First-principles data

When Si2H6(ads) → 2 SiH3(ads) on Mo(110) with 7.1 preadsorbed F atoms per nm² (1.12 nm² cell) is calculated with harmonic transition-state theory on optB88-vdW//rev-vdW-DF2 (remark: the same calculation in rev-vdW-DF2 missed its lab check on clean surfaces' barriers; the layer rearranges into a higher form than its reference, and a lower one may exist; an adsorbate has partly split; an adsorbed state may be short-lived; it may split as it lands; further bonds break past the saddle), the log10 of the forward rate constant in s⁻¹ (200 °C) is 10.4, the log10 of the forward rate constant in s⁻¹ (300 °C) is 10.8 and the log10 of the forward rate constant in s⁻¹ (400 °C) is 11.1.

We ran harmonic transition-state theory on optB88-vdW//rev-vdW-DF2 on the elementary step CH3NC(CH2)NCH* + * → CH3NCCH2* + HCN* on Ru(10-11) (remark: the same calculation in rev-vdW-DF2 missed its lab check on barriers) and found that its log10 of the forward rate constant in s⁻¹ (200 °C) is 8.7, its log10 of the forward rate constant in s⁻¹ (300 °C) is 9.5, its log10 of the forward rate constant in s⁻¹ (400 °C) is 10.2 and its log10 of the backward rate constant in s⁻¹ (300 °C, per site at unit coverages) is 0.0.